| Formula | Case | Theory | Remark | out-of-plane translational kinetic energy of the Si(NH2) group at time 132.42 fs [eV] | out-of-plane translational kinetic energy of the Si(NH2) group at time 186.79 fs [eV] |
|---|---|---|---|---|---|
| NH2- and NH-terminated a-Si3N4 (rearranged structure) | recoil ejection of Si(NH2) from the surface, recoil: 15.18 eV to whole Si(NH2), direction: outward normal, Si-N bonds to surface: 3, depth of group's Si below highest atom: 2.25 Å, cell: 1.16 nm², temperature: 0 K, one trajectory | r2SCAN molecular dynamics | a learned potential made the glass | 0.25 | 0.32 |